Calculated properties

A Zn atom (bonded to 2 C, and to 2 O of the surface) of intact adsorbed ZnEt2 on OH-terminated m-ZrO2(-111) (4.5 bridging OH nm⁻²) (coverage 0.75 per nm²) was studied in r²SCAN+rVV10 (remark: a bond of the surface opens), where its shortest Zn–C bond equals 1.99 Å, its maximum bond distance r_max(Zn–C) equals 2.06 Å, its distance from Zn to the nearest surface O atom equals 2.07 Å, its longest Zn–O bond length to the surface equals 2.14 Å and its z coordinate relative to the highest non-hydrogen atom of the slab without adsorbate equals 0.9 Å.